{"compound": "the gas-phase dissociative ionization e⁻ + CF2ClCF2Cl → CF2ClCF2⁺ + Cl + 2 e⁻", "system": "parent molecule: 1,2-dichlorotetrafluoroethane", "method": "r²SCAN-D4//ωB97X-D3(BJ)", "thermodynamic energy threshold E_thr at 0 K [eV]": 12.38}